{"compound": "MoFePt2", "space_group": "P4/mmm", "method": "MACE-MPA-0 (machine-learned potential)", "remark": "without LO-TO splitting", "highest zone-center phonon frequency [cm⁻¹]": 233}
{"compound": "monoclinic GaAlS₃", "space_group": "C2/m", "method": "PBEsol", "remark": "without LO-TO splitting", "highest zone-center phonon frequency [cm⁻¹]": 479}
{"compound": "monoclinic SnPtS₄", "space_group": "P2/m", "method": "rev-vdW-DF2", "remark": "without LO-TO splitting", "highest zone-center phonon frequency [cm⁻¹]": 329}
{"compound": "rhombohedral ZrSiC₂", "space_group": "R3m", "method": "PET-OMAD-S (machine-learned potential)", "remark": "without LO-TO splitting", "highest zone-center phonon frequency [cm⁻¹]": 756}
{"compound": "hexagonal Cu₂CdSn", "space_group": "P-6m2", "method": "MACE-MPA-0 (machine-learned potential)", "remark": "without LO-TO splitting", "highest zone-center phonon frequency [cm⁻¹]": 208}
{"compound": "rhombohedral Sb₂SSeTe", "space_group": "R3m", "method": "PET-MAD-S 1.6+D3(BJ) (machine-learned potential)", "remark": "without LO-TO splitting", "highest zone-center phonon frequency [cm⁻¹]": 250}
{"compound": "trigonal HfWC", "space_group": "P3m1", "method": "PET-OMat-S (machine-learned potential)", "remark": "without LO-TO splitting", "highest zone-center phonon frequency [cm⁻¹]": 636}
{"compound": "orthorhombic Mn₂RuPtP₂", "space_group": "Pmn2₁", "method": "PET-OMat-S (machine-learned potential)", "remark": "without LO-TO splitting", "highest zone-center phonon frequency [cm⁻¹]": 441}
{"compound": "tetragonal LiLaSb₂", "space_group": "P4/nmm", "method": "SevenNet-0 (machine-learned potential)", "remark": "without LO-TO splitting", "highest zone-center phonon frequency [cm⁻¹]": 323}
{"compound": "CaZrSi2", "space_group": "Amm2", "method": "MACE-MPA-0 (machine-learned potential)", "remark": "without LO-TO splitting", "highest zone-center phonon frequency [cm⁻¹]": 338}
{"compound": "tetragonal LaPtNiSi₂", "space_group": "I4mm", "method": "PET-OMat-S (machine-learned potential)", "remark": "without LO-TO splitting", "highest zone-center phonon frequency [cm⁻¹]": 316}
{"compound": "rhombohedral SrZrBi₂", "space_group": "R-3m", "method": "PBEsol", "remark": "without LO-TO splitting", "highest zone-center phonon frequency [cm⁻¹]": 160}